DFT results

Compound & Space group & System & Method & Remark & Result \\
\hline
NbSn & No. 221 & - & LDA & - & electronic density of states near the Fermi level (within about 0.2 eV) 0.884 states/eV per atom; mean Fermi velocity ⟨v_F⟩ 4.589 10⁵ m/s \\
AlCo5 & No. 189 & - & SOGGA11 & - & electronic density of states near the Fermi level (within about 0.2 eV) 1.399 states/eV per atom; DOS spin polarization near E_F -63.21 %; largest local magnetic moment (spin contribution) 1.450 μB; E_MCA (positive: easy axis, negative: easy plane) -0.005 meV atom⁻¹; magnetocrystalline anisotropy energy density (positive for an easy axis) -0.065 MJ/m³; orbital magnetic moment of the most magnetic element 0.081 μB \\
RhNiP & P4/nmm & - & WC & - & electronic density of states near the Fermi level (within about 0.2 eV) 0.134 states/eV per atom \\
CGe3Pb2 & No. 8 & P = 4 GPa & r2SCAN & - & electronic density of states near the Fermi level (within about 0.2 eV) 0.102 states/eV per atom \\
Ga2GePtSr & No. 107 & P = 10 GPa & PBEsol & - & electronic density of states near the Fermi level (within about 0.2 eV) 0.351 states/eV per atom \\
CoCrMn2 & No. 225 & - & WC & doubtful & electronic density of states near the Fermi level (within about 0.2 eV) 0.427 states/eV per atom; mean Fermi velocity ⟨v_F⟩ 2.759 10⁵ m/s; DOS spin polarization near E_F 52.56 %; largest local magnetic moment (spin contribution) 2.832 μB \\
rocksalt gallium monotelluride & - & P = 6 GPa & HSE06 & - & electronic density of states near the Fermi level (within about 0.2 eV) 0.342 states/eV per atom; mean Fermi velocity ⟨v_F⟩ 12.98 10⁵ m/s \\
CrIr2Ru & No. 123 & constrained to the NbRuIr2 lattice & PBEsol & - & electronic density of states near the Fermi level (within about 0.2 eV) 0.970 states/eV per atom; mean Fermi velocity ⟨v_F⟩ 4.652 10⁵ m/s; DOS spin polarization near E_F 24.54 %; VRH shear modulus G 167.3 GPa; polycrystalline Young's modulus (Hill) 395.1 GPa; c11 369.7 GPa \\